First-principles data

Ce<sub>2</sub>Ga<sub>3</sub>Ni<sub>4</sub> (Cmce, No. 64)
functional: RPBE
ΔE_O (RPBE): -1.91 eV
ΔE_C (RPBE): 2.16 eV
carbon adsorption energy minus oxygen adsorption energy calculated with the RPBE functional: 4.07 eV

GaIrMg<sub>2</sub> (Fm-3m, No. 225)
functional: DFT-r2SCAN
density ρ: 8.14 g/cm3
energy relative to competing phases: 247 meV atom⁻¹
energy of cohesion: 3.61 eV per atom
Fermi-level density of states: 0.35 per eV per atom

Bi2Mg2Te5 (P-3m1)
functional: DFT-r2SCAN
DOS effective mass of electrons m<sub>de</sub>: 0.65 mₑ
hole density-of-states effective mass: 0.26 mₑ
⟨m<sub>h</sub>*⟩ (r²SCAN): 0.29 mₑ
closest approach in energy of the next band to the lowest conduction band in the vicinity of the CBM: 0.49 eV
lightest principal electron mass: 0.22 mₑ
largest principal value of the conduction-band effective mass tensor: 0.31 mₑ

C<sub>4</sub>NbTi<sub>4</sub>(31-2) slab (C2/m, No. 12)
functional: the study of adsorption in HSE06 (starting from r2SCAN's structures)
hybrid-DFT (HSE06) adsorption energy for *H: -1.00 eV
hybrid-DFT (HSE06) adsorption energy for *N: -3.09 eV
HSE06 adsorption energy difference ΔE_H* − ΔE_N*: 2.09 eV

Ga4GeSb2Se (I-42m)
functional: r2SCAN+rVV10
computed E<sub>gap</sub>: 0.4 eV

LiNbN2 (Pnma)
functional: DFT-r2SCAN
B<sub>0</sub>: 119 GPa

moganite (O<sub>2</sub>Si), Sb on the Si site (Sb<sub>Si</sub>)
functional: the study of a defect (r2SCAN, against HSE06's band edges)
defect formation energy at mid-gap under the most favorable growth conditions: 2.49 eV

OSn<sub>3</sub>Zr<sub>5</sub> (P6<sub>3</sub>/mcm, No. 193)
functional: DFT-r2SCAN
B<sub>0</sub>: 130 GPa